DFT results

[r2SCAN+rVV10 on rev-vdW-DF2 geometries] bare tetragonal SrTiO3(001), SrO-ended, ordered monolayer of the phosphonic acid C10H6F17O3P (R-PO(OH)2 → RPO3H* + H*, R = 1H,1H,2H,2H-perfluorodecyl, H* on a surface anion) (remark: this kind of calculation missed its lab check; at one density or more, protons moved, so the layer isn't quite the equation's product; at one density or more, includes a rearrangement of the surface): packing density with the lowest energy per molecule among 1.65, 2.2 and 3.3 = 1.65 molecules/nm²
[BEEF-vdW on rev-vdW-DF2 geometries] clean Ir(111), ordered monolayer of the carboxylic acid C7HF5O2 (R-COOH → RCOO* + ½ H2, R = pentafluorophenyl) (remark: this kind of calculation missed its lab check): packing density with the lowest energy per molecule among 2.62, 3.14 and 3.93 = 3.93 molecules/nm²